First-principles data

When rutile TiO2 with 2 Ga for Ti and 1 O vacancy in 8 formula units (lowest arrangement found, (001) film at 0% biaxial strain, space group Cm, the ideal rutile cell's axes a ≤ b, single domain at 0 K and fixed strain) is calculated with DFT-LDA (remark: the same calculation in r2SCAN+rVV10 missed its lab check; functionals disagree on whether it's polar; r2SCAN+rVV10 missed a lab check of how strain shifts anatase's soft mode; undoped rutile TiO2 comes out much too soft), the polarisation response to a 1 MV/cm field normal to the film, in the more polarisable sense is 4.60 μC cm⁻² and the stored energy density at an out-of-plane field of 1 MV/cm in the softer direction is 2.29 J/cm³.
We ran BEEF-vdW on rescaled rev-vdW-DF2 geometries on the Al-terminated Al$_3$Ti(110) slab with Ge substituted at one Al site 4.0 Å below the surface (remark: the same calculation in rev-vdW-DF2 missed its lab check on pure metals) and found that its E$_{sub}$ (Ge replacing Al, solid Ge and Al as references) is -0.10 eV.
We ran r²SCAN-D4/SMD//B3LYP-D4 on the aqueous reaction of water with the SiCN model cluster Si(OH)$_3$-NHSi(CH$_3$)$_3$ that breaks the Si–N bond (associative route in pure H₂O, 3 explicit waters in addition to the reactants) (remark: this method missed its lab check) and found that its relative Gibbs energy of the pre-reactive complex (25 °C, separated reactants as zero) is 4.5 kJ/mol, its free energy of activation from the separated reactants to the first transition state at 25 °C (Si–O bond formation with 2 hydrogen transfers) is 68.0 kJ/mol, its ΔG(INT) vs. separated reactants (adduct, 25 °C) is 16.0 kJ/mol, its Gibbs free energy change ΔG on going from the separated reactants to the second TS (Si–N scission) at 25 °C is 20.2 kJ/mol and its Gibbs energy ΔG of the post-reactive complex relative to the reactants at infinite separation (25 °C) is -32.7 kJ/mol.
When the recoil ejection of Cl from the surface of initially adsorbate-free TiN(100) slab with Cl added at an areal density of 11.2 nm⁻² (momentum imparted along the outward normal to the topmost atom, Cl, held to the surface by 1 Cl-Ti bond, 0.71 nm² surface cell at 0 K) is calculated with r2SCAN meta-GGA, the bond length d_Cl–Ti to the substrate before the impulse is 2.28 Å, the Bader charge on the kicked Cl atom before the kick is -0.55 e and the mean Bader charge on the bonded Ti neighbors before the kick is 1.92 e.
We ran ωB97M-V//r²SCAN+rVV10 on the reaction Hf(acac)4* + 4 H* (on O) → Hf vacancy holding 4 H + Hf(acac)4(g) at a top Hf atom (originally bonded to 5 O) on bare a-HfO$_2$ slab (A = 1.19 nm² per surface cell) (remark: not checked against measurements; a state may be metastable; crowded by its periodic images; one patch of a glass that a learned potential made) and found that its energy to desorb the etch product is 3.13 eV.
When an isolated W atom adsorbed on the basal plane of single-layer 1T-SnS$_2$ (including reactive configurations with the surface) is calculated with r²SCAN+rVV10 (remark: this method missed its lab check; it reacts with the surface, and a lower structure may well be missing), the −E$_{ads}$, relative to the free atom (positive for stable adsorption) is 6.41 eV.
We ran transition-state theory on r²SCAN+rVV10 on the reaction H2(g) + Cl* → H* + HCl(g) (exchange with a surface group; the two bonds swap partners) at a surface Si atom on chlorine-covered silicon (001)-2×1 surface with a single subsurface carbon atom immediately under the reacting site (lateral cell area of 2.36 nm²) (remark: not checked against measurements) and found that its decadic logarithm of the rate per available site in 1/s, from the gas phase over the barrier, at 1 Torr and 400 °C is -10.4, its decadic logarithm of the rate per available site in 1/s, from the gas phase over the barrier, at 1 Torr and 600 °C is -7.1, its decadic logarithm of the rate per available site in 1/s, from the gas phase over the barrier, at 1 Torr and 800 °C is -5.0 and its decadic logarithm of the rate per available site in 1/s, from the gas phase over the barrier, at 1 Torr and 1000 °C is -3.6.
When V_Zn at a (21$\bar{3}$0) 180° domain wall in wurtzite ZnO (IDB* structure, kink-kink separation 2.5 cells, kink-mediated wall motion using the existing kinks, defect charge state q = -2, areal density 1/(89 Å²) on the wall) is calculated with PBEsol on r²SCAN+rVV10 geometries (remark: not checked against measurements; uncorrected for its images' field, which can attract the wall), the barrier to the wall stepping through the defect in the more favorable direction is 0.166 eV, the migration barrier for the domain-wall step through the defect, harder direction is 0.167 eV, the maximum cumulative energy rise as the domain wall passes the defect, easier direction is 0.822 eV and the overall migration barrier of the domain wall past the defect in the harder direction is 0.947 eV.
We ran PBEsol (partly with r²SCAN force constants) + T-matrix and Boltzmann transport on copper substituting for boron in c-boron nitride (defect charge -2, carrier-phonon scattering not included) (remark: the same calculation in r2SCAN missed its lab check on dopants that give free carriers; the defect's scattering is probably a little low; from a small supercell, whose images affect the defect strongly) and found that its κ$_L$ at 300 K with 1 × 10¹⁷ defects/cm³ is 864 W/m·K, its κ$_L$ at 300 K with 1 × 10¹⁸ defects/cm³ is 833 W/m·K, its lattice thermal conductivity at 300 K for a defect concentration of 1 × 10¹⁹ cm⁻³ is 690 W/m·K, its lattice heat conductivity for 1 × 10²⁰ defects per cubic centimetre at 300 K is 342 W/m·K and its phonon thermal conductivity at 300 K and a defect density of 1 × 10²¹ cm⁻³ is 103 W/m·K.
We ran harmonic transition-state theory on optB88-vdW//rev-vdW-DF2 on *CH$_3$CH + *O → *CH$_3$C + *OH on Mo(110) (remark: the same calculation in rev-vdW-DF2 missed its lab check on barriers) and found that its log10(k$_f$/s⁻¹) at 200 °C, per site at unit coverages is 1.7, its log10(k$_f$/s⁻¹) at 300 °C, per site at unit coverages is 3.7, its log10(k$_f$/s⁻¹) at 400 °C, per site at unit coverages is 5.1 and its log10 of the reverse reaction rate per site in s⁻¹ at unit coverages and 300 °C is 6.1.
When Si-N bond breaking by F⁻(aq) in SiCN modeled as a Si(OH)$_3$-NHCH$_3$ cluster (with 3 extra explicit water molecules and 1 M etchant, via an associative route) is calculated with r²SCAN-D4/SMD//B3LYP-D4 (remark: this method missed its lab check), the G$_{rel}$ of the 3rd intermediate (adduct, T = 25 °C, zero at isolated reactants) is -7.7 kJ/mol, the ΔG‡ of TS4 (Si–N bond scission) measured from the separated reactants at 25 °C is 5.0 kJ/mol and the Gibbs energy ΔG of the post-reactive complex relative to the reactants at infinite separation (25 °C) is -20.6 kJ/mol.
When dissociation of adsorbed CNH into adsorbed CN and an adsorbed H atom on Ni-terminated δ-Ni$_2$Si(100) (axes b < a < c) is calculated with harmonic transition-state theory on rev-vdW-DF2 (remark: this method missed its lab check on barriers), the decadic logarithm of the forward rate coefficient in s⁻¹ at 200 °C is 5.1, the decadic logarithm of the forward rate coefficient in s⁻¹ at 300 °C is 6.6, the decadic logarithm of the forward rate coefficient in s⁻¹ at 400 °C is 7.6 and the log10 of the reverse reaction rate per site in s⁻¹ at unit coverages and 300 °C is 4.4.